Density, by material and method

zircon-type LuVO4 (I41/amd). Experiment gives 6.23 g/cm³ (zircon type) and 6.266 g/cm³ (zircon-type, single crystal, 296 K, X-ray density, single-crystal X-ray diffraction). Calculations give 6.119 g/cm³ with PBE, 6.29 g/cm³ with r2SCAN and 6.32 g/cm³ with PBEsol.

PuPb3 (Pm-3m). Measurements give 12.86 g/cm³ (probably ordered AuCu3 type, X-ray). Calculations give 12.5 g/cm³ with r2SCAN.

monoclinic NiP2. Experiment gives 4.62 g/cm³ and 4.576 g/cm³ (x-ray). Calculations give 4.48 g/cm³ with PBE, 4.55 g/cm³ with HSE06 and 4.7 g/cm³ with PBEsol.

B1 NaBr. In the lab it is 3.2 g/cm³ (cubic, 298 K). Calculations give 3.265 g/cm³ with r2SCAN, 3.277 g/cm³ with PBEsol and 3.108 g/cm³ with PBE.